r2SCAN ΔSCF on r2SCAN+rVV10 geometries predicts that a Mo atom (bonded to 6 F, and to O of the surface) of intact adsorbed MoF6 on hydroxylated (001) surface of monoclinic HfO2 with 7.6 bridging OH groups per nm² (adsorbed at a surface density of 0.95 × 10¹⁴ per cm²) (remark: not checked against measurements; at best metastable, as a reacted form is lower; less sure, as electrons probably drifted into a level that the hole pulls down; less sure for a transition metal in a compound) has a core-level Mo 3d5/2 binding-energy shift (relative to Mo bonded to 6 F in gaseous MoF6) of -3.80 eV and a final-state (screening) part of the Mo 3d5/2 shift (relative to Mo bonded to 6 F in gaseous MoF6) of -2.32 eV.
r2SCAN ΔSCF on r2SCAN+rVV10 geometries gives a Mo atom (in Cl4Mo; bonded to 4 Cl, and to O and 2 Ir of the surface) of reacted MoCl5 (split into Cl4Mo (on Ir and O) and Cl (on Ir)) on O-covered Ir(111) (0.25 ML, fcc sites, 2×2) (adsorbed at a surface density of 0.98 × 10¹⁴ per cm²) (remark: not checked against measurements; other products may be lower; less sure for a transition metal in a compound) a core-level Mo 3d5/2 binding-energy shift (relative to Mo bonded to 6 C in gaseous hexacarbonylmolybdenum, after adding the adsorbate-free surface's work function) of 0.28 eV, an initial-state part of the Mo 3d5/2 shift (relative to Mo bonded to 6 C in gaseous hexacarbonylmolybdenum, after adding the adsorbate-free surface's work function) of 3.54 eV and a final-state (screening) part of the Mo 3d5/2 shift (relative to Mo bonded to 6 C in gaseous hexacarbonylmolybdenum, after adding the adsorbate-free surface's work function) of -3.26 eV.
PBEsol ΔSCF on r2SCAN+rVV10 geometries predicts that a Mo atom (in Cl2MoO; bonded to O and 2 Cl, and to 4 Cu of the surface) of the adsorbed product of the step MoO2Cl2 → MoOCl2* + O* on bare Cu(111) (coverage 1.14 per nm²) (remark: not checked against measurements; not fully relaxed in its magnetic state; the product may have lower forms; less sure for a transition metal in a compound) has a core-level Mo 3d5/2 binding-energy shift (relative to Mo bonded to 2 O and 2 Cl in gaseous MoO2Cl2, after adding the adsorbate-free surface's work function) of -5.37 eV.
r2SCAN ΔSCF on r2SCAN+rVV10 geometries gives a Mo atom (in ClMoO2; bonded to 2 O and Cl, and to O and Mo of the surface) of the adsorbed product of the step MoO2Cl2 → MoO2Cl* + Cl* on Mo(110), with half a layer of O in threefold hollows (2×1) (coverage 0.89 per nm²) (remark: not checked against measurements; the product may have lower forms; less sure for a transition metal in a compound) a core-level Mo 3d5/2 binding-energy shift (relative to Mo bonded to 2 O and 2 Cl in gaseous MoO2Cl2, after adding the adsorbate-free surface's work function) of -4.99 eV, an initial-state part of the Mo 3d5/2 shift (relative to Mo bonded to 2 O and 2 Cl in gaseous MoO2Cl2, after adding the adsorbate-free surface's work function) of -0.87 eV and a final-state (screening) part of the Mo 3d5/2 shift (relative to Mo bonded to 2 O and 2 Cl in gaseous MoO2Cl2, after adding the adsorbate-free surface's work function) of -4.12 eV.
PBEsol ΔSCF on r2SCAN+rVV10 geometries gives a Mo atom (in C6MoO5; bonded to 6 C) of reacted Mo(CO)6 (split into C6MoO5 (on Al) and O (on Al)) on adsorbate-free Al(111) (adsorbed at a surface density of 0.91 × 10¹⁴ per cm²) (remark: not checked against measurements; other products may be lower; less sure for a transition metal in a compound) a core-level Mo 3d5/2 binding-energy shift (relative to Mo bonded to 6 C in gaseous hexacarbonylmolybdenum, after adding the adsorbate-free surface's work function) of -2.75 eV.